Computed values

According to r2SCAN+rVV10, the fcc Ag(111)/orthorhombic InSbS3(001) interface (remark: this method failed a lab check: work of separation) has a work of separation W_sep of 0.594 J/m².

According to r2SCAN+rVV10, Al(111) on NaF(001) (rock salt structure) has a separation between the metal and substrate slabs of 2.39 Å.

At the r2SCAN+rVV10 with HSE06 band edges level, the orthorhombic BaZnOS(010)/rhombohedral AlF3(11-20) heterojunction shows a valence band offset Ev(BaZnOS) − Ev(AlF3) of 6.31 eV and a conduction band offset Ec(BaZnOS) − Ec(AlF3) of -1.06 eV.

At the r2SCAN with HSE06 band edges level, V on SiO2 (remark: a learned potential made the glass; doubtful) shows a hole injection barrier of 5.30 eV.